DFT results

compound & symmetry & case & method & result & expt. \\
\hline
BeGe$_2$Na$_2$O$_6$ & No. 43 & - & DFT-r2SCAN & distance to the convex hull 0.0 meV/atom; E$_{coh}$ 4.92 eV per atom; density 3.59 g/cc & - \\
FeRhZr$_4$ & No. 124 & - & DFT-r2SCAN & electric field gradient (EFG) V$_{zz}$ at rhodium nuclei -9.94 ×10²¹ V/m²; asymmetry parameter η of the Rh EFG tensor 0.00 & - \\
Sr2PtAu3 & Pmm2 & - & DFT-r2SCAN & worst-axis resistivity scaling figure of merit ρ$_0$ × λ 36.3 ×10⁻¹⁶ Ω m² & - \\
Ga$_4$Mg$_2$Nb & No. 139 & - & DFT-r2SCAN & atomic volume 18.4 Å³ per atom & - \\
N$_4$Sb$_3$Th$_4$ & No. 38 & - & DFT-r2SCAN & spectral reflectance R(λ) at 450 nm 36 %; spectral reflectance R(λ) at 550 nm 43 %; spectral reflectance R(λ) at 633 nm 34 %; spectral reflectance R(λ) at 650 nm 32 % & - \\
NiRh2Ir2 & Immm & - & DFT-r2SCAN & average Bader volume per Ni atom 9.7 Å^3; average Bader volume per Rh atom 13.3 Å^3; average Bader volume per Ir atom 15.2 Å^3 & - \\
In$_3$RuSc$_3$Si$_2$ & No. 189 & 99Ru Mössbauer spectrum & DFT-r2SCAN & Ru isomer shift relative to Ru metal -0.43 mm/s; quadrupolar coupling constant at the Ru nucleus 0.35 mm/s; electric field gradient (EFG) V$_{zz}$ at ruthenium nuclei 4.56 ×10²¹ V/m²; asymmetry parameter η of the Ru EFG tensor 0.00 & - \\
Ag$_2$MoO$_{12}$Te$_4$ & No. 15 & - & DFT-r2SCAN & occupation n_5p per Te atom 1.9; tellurium 5p band centre (filled states only, valence band top at zero) -4.69 eV; occupation n_2p per O atom 4.9; oxygen 2p band centre (filled states only, valence band top at zero) -3.26 eV & - \\
Cu$_4$In$_2$MnTi & No. 123 & - & DFT-r2SCAN & spectral reflectance R(λ) at 450 nm 49 %; spectral reflectance R(λ) at 550 nm 47 %; spectral reflectance R(λ) at 633 nm 47 %; spectral reflectance R(λ) at 650 nm 47 % & - \\
MoO$_7$Te$_2$ & No. 14 & - & DFT-r2SCAN & occupation n_4d per Mo atom 3.4; molybdenum 4d band centre (filled states only, valence band top at zero) -4.09 eV; occupation n_5s per Te atom 1.4; tellurium 5s band centre (filled states only, valence band top at zero) -7.87 eV; occupation n_5p per Te atom 1.8; tellurium 5p band centre (filled states only, valence band top at zero) -4.22 eV & - \\
CoFe$_4$Pt$_3$ & No. 139 & - & DFT-r2SCAN & m(Fe) 3.23 μB; m(Co) 1.92 μB & - \\
K$_6$Po$_2$Se & No. 71 & - & r2SCAN+rVV10 & energy separation between the two highest valence bands 0.00 eV & - \\
La$_2$MnP$_4$Rh$_3$ & No. 115 & - & DFT-r2SCAN & magnetization M 0.00 Bohr magnetons per atom & - \\
Cr$_3$MgO$_{24}$S$_3$Se$_3$ & No. 1 & - & r2SCAN+U & elastic constant C$_{44}$ 39.3 GPa; elastic constant C$_{55}$ 45.4 GPa; elastic constant C$_{66}$ 39.7 GPa; elastic constant C$_{14}$ 1.6 GPa; elastic constant C$_{15}$ -2.9 GPa; elastic constant C$_{16}$ -0.1 GPa & - \\
AgCoCr4Se8 & F-43m & - & DFT-r2SCAN & occupation n_4p per Se atom 4.6; centroid of the occupied Se 4p PDOS (E$_F$ = 0) -2.83 eV & - \\
Ag$_2$Cl$_6$RbTl & No. 146 & - & DFT-HSE06 & calculated band gap 1.83 eV & - \\
AgI & No. 186 & - & r2SCAN+rVV10 & electron band mass 0.26 mₑ & AgI (phase not stated): electron mass = 0.53 m_e (weighted average over directions) \\
AsCdGeP & No. 24 & - & DFT-HSE06 & calculated band gap 1.06 eV & - \\
Al$_4$CuSc$_5$ & No. 123 & - & DFT-r2SCAN & ΔH$_f$ -0.43 eV per atom & - \\
HgK$_2$Na$_2$Sb$_2$ & No. 166 & - & r2SCAN+rVV10 & m* of holes parallel to the (001) plane 2.2 mₑ; c-axis hole effective mass 6.1 mₑ & - \\
Sr2La6Cu3IrO16 & C2/m & - & r2SCAN+U & ΔH$_f$ -2.75 eV per atom & - \\
BaOSeZn & No. 156 & - & DFT-HSE06 & calculated band gap 2.95 eV & - \\
Mg5Au2Bi2 & Cmce & - & DFT-r2SCAN & average partial charge on magnesium by Bader partitioning 1.55 e; average partial charge on gold by Bader partitioning -2.22 e; average partial charge on bismuth by Bader partitioning -1.67 e & - \\
NO$_7$Te$_2$ & No. 62 & - & r2SCAN+rVV10 & total spin mag. moment incl. SO coupling 1.00 μB per formula unit & - \\
AlNiPd & No. 129 & - & DFT-r2SCAN & spectral width of the indefinite-permittivity range 0.00 eV; ⟨ε$_2$^inter⟩ (800–2500 nm) 24 & - \\
La2Ni2Al & Immm & - & DFT-r2SCAN & optical absorption per unit volume of a small spherical particle in water between 400 and 700 nm 15 μm²/μm³; optical absorption per unit volume of a small spherical particle in water between 700 and 1350 nm 4.5 μm²/μm³ & - \\
CuZn$_8$Zr$_3$ & No. 160 & - & DFT-r2SCAN & unscreened plasma frequency 2.19 eV; RMS Fermi velocity 2.88 ×10⁵ m/s; figure of merit ρ$_{0λ}$ 31.1 ×10⁻¹⁶ Ω m²; ω$_p$,min 1.71 eV; maximum plasma energy ħω_p 2.40 eV; figure of merit ρλ along the optimal transport axis 26.3 ×10⁻¹⁶ Ω m² & - \\
C$_{12}$H$_{11}$NO$_2$S$_2$ & No. 2 & - & r2SCAN+rVV10 & hole effective mass at 6° from [11$\bar{1}$] 3.6 mₑ; hole effective mass at 25° from [101] 19 mₑ & - \\
In$_2$MnO$_5$ & No. 62 & - & r2SCAN+U & elastic constant C$_{11}$ 277 GPa; elastic constant C$_{12}$ 137 GPa; elastic constant C$_{13}$ 129 GPa; elastic constant C$_{22}$ 400 GPa; elastic constant C$_{23}$ 132 GPa; elastic constant C$_{33}$ 284 GPa & - \\
Ag$_4$Hf & No. 87 & - & DFT-r2SCAN & bulk modulus B$_0$ 122 GPa & - \\
triclinic C7H8AgN3O4 & #2 & - & r2SCAN+rVV10 & average partial charge on silver by Bader partitioning 0.61 e; average partial charge on carbon by Bader partitioning 0.37 e; average partial charge on oxygen by Bader partitioning -0.90 e; average partial charge on nitrogen by Bader partitioning -0.74 e; average partial charge on hydrogen by Bader partitioning 0.32 e & - \\
In$_3$OY$_6$ & No. 36 & - & DFT-r2SCAN & occupation n_2p per O atom 4.8; centroid of the occupied O 2p PDOS (E$_F$ = 0) -5.85 eV & - \\